Computed values

Calculations on Ca2PdRh (Fm-3m, cubic) with r2SCAN yield a density of 5.902 g/cm3, a mean nearest-neighbour (NN) spacing of 2.980 angstrom, a unit-cell parameter a of 6.881 angstrom and a ⟨d⟩ from the Rh site to its 8 NNs of 2.980 angstrom.

Calculations on In2CF2 (P-3m1, trigonal) with PBEsol yield a shear modulus (VRH average) of 46.11 GPa, an E_VRH of 121.9 GPa, a C11 of 207.2 GPa, a C12 of 74.34 GPa, a C13 of 99.49 GPa and a C33 of 112.4 GPa.